Simulation summary

Calculations on plasma-free ALD of Mo metal on Mo(111) by successive pulses of Mo(C6H6)2, O3 and H2 (doses: 10 Pa for 2 s then 100 Pa for 10 s then 100 Pa for 10 s, with 5 s purges) with a mean-field microkinetic model on optB88-vdW//rev-vdW-DF2 (worse than guessing on published processes) (remark: this model missed its lab check; the model has no sink for the precursor's carbon, so any that stays limits growth; saturation is unsure, as dense layers rebuild the surface) yield a lowest temperature of the ALD window (scanned from 50 to 400 °C) of 350 °C.